Computed values

Compound & Symmetry & Case & Theory & Remark & Result \\
\hline
ordered Hf$_{0.5}$Zr$_{0.5}$O$_{2}$ & Pc, monoclinic & Ta$_{Hf}$-Ga$_{Hf}$, polar orthorhombic phase, Hf and Zr in alternate (001) planes, charge -1, spin 1/2, about C1 symmetry, nucleus: Zr with 7 O at 2.03 to 2.29 Å, 3.44 Å from the atom with the most spin & HSE06 & - & Voronoi spin population of the atom 0.009 electrons; s-projected spin magnetization within the atom's PAW sphere 0.001 electrons; d-orbital spin population in the atom's PAW sphere 0.007 electrons \\
adsorbate-free GaSb(110) & - & etch step *Ga + *SbH2 + HCl(g) → *Ga-Cl + SbH3(g) (HCl turning SbH2 into SbH3; once the site has reacted with 2 HCl), 1.58 nm² cell & r2SCAN+rVV10 & - & zero-point vibrational energy (ZPVE) correction to the pre-reaction adsorption energy 0.03 eV; ΔE$_{ZPE}$ (separated reactants → separated products) -0.01 eV \\
the reaction SiH(CH3)3* → SiH(CH3)2* + CH3* on Ir(111) precovered with 7.8 CH3 per nm² & - & 1.03 nm² cell & harmonic transition-state theory on optB88-vdW//rev-vdW-DF2 & the same calculation in rev-vdW-DF2 missed its lab check on clean surfaces' barriers; only an estimate, as no saddle converged; may be too fast, as any rise to the separated fragments isn't counted & 200 °C forward rate constant, log10(k/s⁻¹) -20.6; 300 °C forward rate constant, log10(k/s⁻¹) -15.1; 400 °C forward rate constant, log10(k/s⁻¹) -11.2; log10 of the probability of reaction per impinging gas molecule at 300 °C, provided the layer does not block it -26.8 \\
reaction 5 AlH3(N(CH3)3)(g) + ZrBr4(g) → ZrAl3(s) + 2 AlHBr2(g) + 5 N(CH3)3(g) + 13/2 H2(g) & - & - & optB88-vdW//rev-vdW-DF2 & this method missed its lab check, putting depositions too far uphill & ZPE-uncorrected reaction energy (electronic energies only) 1.22 eV; reaction free energy at 200 °C with each gas at 1 bar -3.51 eV; reaction free energy at 300 °C with each gas at 1 bar -4.41 eV; reaction free energy at 400 °C with each gas at 1 bar -5.33 eV \\
diffusion of the pair of substitutional Cu and a vacancy on Si sites along the coincidence interface of tetragonal MoSi2(110) with Ti-terminated TiN(111) & - & matched at 4:9 surface cells, rotated by 0.1°, TiN strained by 0.9% and 0.6% & PBEsol & the same calculation in r2SCAN missed its lab check; an idealized interface & defect segregation energy with respect to bulk MoSi$_{2}$ (negative = bound) -1.09 eV \\
bare Rh(111) & - & band of the antisymmetric N-C stretch of CH3 bonded to N (mixed with the rock of CH3 bonded to N; the lower in wavenumber of 2 such; one mode per cell) at the reacting site after the step SiMe3(NMe2) → SiMe3* + NMe2*, 1.0 nm² cell & r2SCAN+rVV10 & not checked against measurements; the product may have lower forms & out-of-plane IR intensity per cell 0.0 km/mol \\
rutile SnO$_{2}$ & P4$_{2}$/mnm, tetragonal & In$_{Sn}$-In$_{Sn}$, charge 0, spin 1, about Cs symmetry, nucleus: Sn with 6 O at 2.05 to 2.08 Å, 7.4 Å from the atom with the most spin, mean of 2 alike & HSE06 & the isotropic part lacks core polarization & isotropic ¹¹⁹Sn hyperfine coupling constant A$_{iso}$ 8.92 MHz; anisotropic ¹¹⁹Sn hyperfine coupling constant b (A∥ = a + 2b) -0.47 MHz \\
C-type Y$_{2}$O$_{3}$ & - & N$_{O}$ defect, net spin 1 μB at charge +2 and 0 μB at charge +1 & HSE06 & one charge is never the lowest (negative U); the spin is unsure; the host also self-traps holes; such barriers missed their lab check, and real ones can be far lower & classical hole capture barrier at charge +1 from the configuration coordinate diagram 0.10 eV; hole capture barrier from Marcus theory (initial charge state +1) 0.11 eV \\
Al$_{2}$O$_{3}$ on (001)-oriented Si & - & O atom (bonded to 3 Al at 1.79 to 1.98 Å; 2.0 Å from the defect's centre; 2.5 Å into the amorphous Al2O3 from the interface) at an O vacancy (charge +2; 3.8 Å into the amorphous Al2O3 from the interface) in a stack & HSE06 ΔSCF & atoms' shifts narrowly missed their lab check; one small model of the interface; includes a wider rearrangement of the stack; an unsure alignment & O 1s core-level shift relative to the same atom in the defect-free structure 0.57 eV \\
aqueous cleavage of the Si-O bond of SiF-O at a bridgehead of the cage Si(OSiH2O)3SiH (a cluster model of SiO2) by HF2⁻ & - & 3 further explicit waters, etchant at 1 mol/L, associative path & r2SCAN-D4/SMD//B3LYP-D4 & this method missed its lab check & G(reactant complex) − G(separated reactants) at 25 °C 23.6 kJ/mol; relative Gibbs energy of TS1 (Si-F formation, 25 °C, separated reactants taken as zero) 43.5 kJ/mol; G$_{rel}$ of the intermediate (adduct, 25 °C, separated reactants as reference) 12.1 kJ/mol; free-energy change from the separated reactants to the second transition state (Si–O bond scission accompanied by hydrogen transfer) at 25 °C 33.3 kJ/mol; Gibbs free energy change from the separated reactants to the product complex at 25 °C -25.1 kJ/mol \\
a free-standing (001) film of 6 cation layers cut from antipolar orthorhombic (Pbca) ZrO2 & - & indexed on a 10.1 × 5.3 × 5.1 Å cell, bare, doped with 2 La for Zr and 1 O vacancy per 53 Å² cell, dopants in the second cation layer & one-shot HSE06 on r2SCAN+rVV10 orbitals and geometries & the same calculation in r2SCAN+rVV10 missed its lab check; the doped film is only metastable with the dopants in the middle & segregation energy, E(La at site) − E(La at slab centre) -0.755 eV per La \\
bilayer of H-MoSTe (Te-Mo-S from the bottom) on H-MoSTe (S-Mo-Te from the bottom) sliding from AbA BcB to AbA CaC stacking & - & sites lettered from the bottom, anions in capitals & HSE06-D3(BJ) on r2SCAN+rVV10 geometries & not checked against measurements & change in the electrostatic potential step (top vacuum minus bottom vacuum) 38.2 mV; out-of-plane 2D switchable polarisation (magnitude of ΔP$_{z}$/2) 0.169 pC/m \\
wurtzite AlN & - & Sc$_{Al}$-Hf$_{Al}$, charge 0, spin 1/2, about C1 symmetry & DD-PBE0 on HSE06 geometries & - & summed spin population Σρ(Al) 0.16 electrons; summed spin population Σρ(Hf) 0.27 electrons; summed spin population Σρ(N) 0.26 electrons; summed spin population Σρ(Sc) 0.31 electrons \\
self-trapped holes (a peroxide at charge +2) in amorphous Ga-Zn oxide (Ga:Zn = 1:1) & - & on atoms within a few Å of an O site at the top of the valence band, originally bonded to Ga at 1.85 Å, Zn at 1.92 Å, Zn at 2.04 Å & HISS & a learned potential made the glass; not checked against measurements, and a related check on crystals missed; a single hole may be bound too weakly; one site in one model; a lower form of another sort isn't counted & effective two-electron correlation energy (U_eff) -2.23 eV \\
NH$_{2}$/NH-terminated β-Si$_{3}$N$_{4}$(0001) (6.0 and 6.0 nm⁻², respectively) & - & reaction N-H* + N-Si(NH2)3* → (N)2Si(NH2)2* + NH3 (condensation; following N-H* + SiCl4 → N-SiCl3* + HCl and then N-SiCl3* + NH3 → N-SiCl2(NH2)* + HCl and then N-SiCl2(NH2)* + NH3 → N-SiCl(NH2)2* + HCl and then N-SiCl(NH2)2* + NH3 → N-Si(NH2)3* + HCl; the grafted Si is bonded to one NH of the surface), 1.50 nm² cell & r2SCAN+rVV10 & charges from the smooth valence density & Bader atomic charge on the reacting H centre at the saddle point 0.53 e; Bader atomic charge on the reacting Si centre at the saddle point 3.11 e \\
V2N & P-31m & Mn on N's site, the lowest of the inequivalent sites & PBEsol on r2SCAN geometries & not checked against measurements & solution energy of Mn relative to bulk Mn and N$_{2}$ 5.99 eV \\
a-GeSe$_{2}$ & - & one Kr atom, at one cell's bottleneck, centred 2.23 Å from the nearest atom of the undisturbed glass, closest contact Kr to Se 3.14 Å & r2SCAN+rVV10 & not checked against measurements; a learned potential made the glass & activation energy for permeation, from the gas phase to the top of the easiest path through the glass 1.14 eV; ΔE$_{ZPE}$ for the barrier to permeation 0.01 eV \\
amorphous Ga-Zn oxide (Ga:Zn = 1:2) & - & Zn atom (bonded to 4 O; 3.54 Å from the defect) at an O vacancy (charge +2; the missing O was bonded to 1 Ga and 2 Zn; nearest metals Zn at 1.7 Å, Ga at 2.6 Å, Zn at 3.1 Å, Zn at 3.2 Å and Ga at 3.3 Å) & r²SCAN & not checked against measurements; a learned potential made the glass; without the cell's charged background, about 0.2 eV higher per unit of positive charge; with the core hole its sign may differ & Zn 1s binding energy shift without final-state effects, relative to the Zn average in the defect-free film 0.13 eV; initial-state zinc 1s core-electron binding energy minus that of the same atom without the defect 0.11 eV \\
hexagonal GaN & - & Mg$_{Ga}$-Fe$_{Ga}$, charge -1, spin 5/2, about Cs symmetry, nucleus: Ga with 4 N at 1.91 to 1.96 Å, 3.21 Å from the atom with the most spin, mean of 2 alike & HSE06 & the isotropic part lacks core polarization & smallest-magnitude principal value of the ⁶⁹Ga hyperfine tensor 5.31 MHz; ⁶⁹Ga principal hyperfine coupling constant (second largest in magnitude) 6.04 MHz; ⁶⁹Ga A-tensor eigenvalue of largest magnitude 8.26 MHz \\
the reaction CO* → C* + O* on Si-terminated TaSi2(10-12) precovered with 15.7 Si per nm² & - & 1.53 nm² cell & optB88-vdW//rev-vdW-DF2 & the same calculation in rev-vdW-DF2 missed its lab check on clean surfaces' barriers; the layer has a lower arrangement that the search missed; the saddle has no imaginary mode on a rigid slab; the surface itself rearranges; the layer is metastable & transition-state energy relative to the gas-phase reactant -0.38 eV; change in transition-state energy from the clean surface, with both energies relative to the gas -0.02 eV \\
amorphous Al$_{2}$O$_{3}$ with a surface OH density of 7.2 nm⁻² & - & C atom (bonded to 2 H, C and Si) of intact adsorbed (3-aminopropyl)triethoxysilane, coverage 0.45 per nm² & HSE06 ΔSCF on r2SCAN+rVV10 geometries & its lab check passed, but had no case like this; one small patch, and a learned potential made the glass; the surface is metastable, as it has a lower form & BE(C 1s) relative to E$_{vac}$ of the surface prior to adsorption (single-line experimental calibration) 289.58 eV \\
bilayer of MoSiGeN4 (N-Ge-N-Mo-N-Si-N from the bottom) on MoSiGeN4 (N-Si-N-Mo-N-Ge-N from the bottom) in AbBcBbA BcCaCcB stacking & - & sites lettered from the bottom, anions in capitals & LDA & not checked against measurements & VBM relative to the vacuum level above -5.208 eV; vacuum-aligned CBM (top-side vacuum reference) -4.037 eV \\
Gd-doped tetragonal (P42/nmc) HfO$_{2}$ with Gd on 6.25% of cation sites and compensating vacancies on 1.56% of O sites & - & clamped to the polar phase's (111) plane at +1% biaxial strain, in its own lowest orientation, one quasi-random Hf30Gd2O63 cell & HSE06 on r2SCAN+rVV10 geometries & not checked against measurements; the tetragonal cell is distorted, and is tetragonal only on average; 4f levels left out & top of the occupied states relative to that of the polar orthorhombic Pca2_1 film, anion-aligned 0.01 eV; conduction band minimum relative to that of the polar Pca21 film (aligned at the anions) 1.06 eV \\
B1 MgO & - & v$_{Mg}$-Sc$_{Mg}$, charge 0, spin 1/2, about Cs symmetry, nucleus: O with 5 Mg at 2.14 to 2.22 Å, with the most spin & HSE06 & HSE06, which gave the structure, may spread the hole too far & ¹⁷O isotropic hyperfine coupling constant -46.9 MHz; ¹⁷O anisotropic hfi parameter (A∥ − a)/2 -115 MHz; quadrupolar coupling constant χ of oxygen-17 -14.5 MHz; asymmetry parameter of the electric-field-gradient (EFG) tensor 0.00; Voronoi spin population of the atom 0.778 electrons; s-projected spin magnetization within the atom's PAW sphere 0.012 electrons \\
bare W(110) surface & - & F atom (bonded to W; F-W 1.87 Å) of intact adsorbed WF6, coverage 0.88 per nm² & RPBE ΔSCF on r2SCAN+rVV10 geometries & its lab check passed, but had no case like this; at best metastable, as a reacted form is lower; a charge-transfer final state, so the main line may lie higher & F 1s core-level binding energy relative to E$_{F}$ (calibrated against one experimental peak) 683.92 eV \\
W(CO)$_{6}$ adsorption on clean P4_2/mnm TiO$_{2}$(110) & - & coverage 0.87 per nm², intact & rev-vdW-DF2//r2SCAN+rVV10 & not checked against measurements; depends on the slab's thickness & ΔE$_{ads}$ (negative means binding) -0.66 eV \\
initially bare amorphous InGaZnO4, then modified (O replaced by 2 Br: 3.4 per nm²) & - & recoil ejection of InBr from the surface, kick along the outward normal to the group InBr as a whole, which has 3 In-O and 2 In-Br bonds to the surface and whose In lies 1.86 Å below the highest atom, 1.16 nm² cell at 0 K & r2SCAN molecular dynamics & not checked against measurements; it passes close to another atom; a learned potential made the glass; the threshold for a recoil of one of its atoms alone could be quite different & critical recoil energy for the In to be ejected as InBr$_{2}$ 8.65 eV \\
SiCl4 adsorbed on Si-terminated CoSi2(111) precovered with 2.7 Me-amd per nm² & - & 1.49 nm² cell, Me-amd: N,N'-dimethylacetamidinate & rev-vdW-DF2 & this method missed its lab check on clean surfaces; the layer has a lower arrangement that the search missed; the clean surface's cell may differ in width & ΔE$_{ads}$ relative to the clean surface (positive = weaker adsorption) -0.37 eV \\
gas-phase ligand exchange between WO(CH$_{3}$)Cl$_{3}$ and Al(CH$_{3}$)$_{3}$ to form WO(CH$_{3}$)$_{2}$Cl$_{2}$ and Al(CH$_{3}$)$_{2}$Cl & - & - & ωB97X-D3(BJ) & - & relative entropy ΔS of the singlet TS in step 2 of 2 at 298 K and 1 bar (separated reactants as zero) -205.4 J/(mol K); zero-point vibrational energy (ZPVE) of the transition state relative to the separated reactants for singlet step 2 of 2 10.0 kJ/mol \\
h-BN & - & B$_{N}$-B$_{N}$, at the measured lattice, charge -1, spin 1/2, about Cs symmetry, nucleus: N with 3 B at 1.46 to 1.51 Å, 2.74 Å from the atom with the most spin, mean of 2 alike & r2SCAN on HSE06 geometries & in a test radical the isotropic part was over 25% off the all-electron value & ¹⁴N isotropic hyperfine coupling constant 1.16 MHz; axial part b of the ¹⁴N hyperfine interaction (A∥ = a$_{iso}$ + 2b) 0.59 MHz \\
amorphous Si$_{2}$N$_{2}$O slab with 1.7 NH$_{2}$/nm², 3.4 OH/nm² and 3.4 NH/nm² on its surface & - & surface O atom (bonded to H and Si, and to In of the adsorbate; donating an H bond to N; 1.0 Å below the adsorbate-free surface's top heavy atom) beside intact adsorbed InMe3, coverage 0.85 per nm² & r2SCAN+rVV10 & one small patch, and a learned potential made the glass; the surface is metastable, as it has a lower form & bond length d(O-H) 0.98 angstrom; bond length d(O-Si) 1.66 angstrom; O–In(ads) bond length 2.37 angstrom; H···N hydrogen-bond length (as donor) 2.10 angstrom \\
amorphous Ga-Zn oxide (Ga:Zn = 2:1) & - & Zn atom (bonded to 4 O; 3.91 Å from the defect) at an O vacancy (charge 0; the missing O was bonded to 2 Ga and 1 Zn; nearest metals Zn at 1.6 Å, Ga at 1.7 Å, Ga at 2.4 Å, Ga at 3.1 Å and Ga at 3.2 Å) & r²SCAN & not checked against measurements; a learned potential made the glass; with the core hole its sign may differ & Zn 1s binding energy shift without final-state effects, relative to the Zn average in the defect-free film 0.34 eV; initial-state zinc 1s core-electron binding energy minus that of the same atom without the defect 0.19 eV \\